Calculated properties

Within DD-RSH-CAM, Zr on Ge's site in α-GeTe [R3m] (remark: this charge state isn't settled) is found to have a shortest Zr–Te separation, defect charge +2 of 2.92 Å, a Zr displacement from the ideal lattice site, charge state +2 of 0.41 Å, a shortest Zr–Te separation, defect charge 0 of 2.75 Å and a Zr displacement from the ideal lattice site, charge state 0 of 2.78 Å.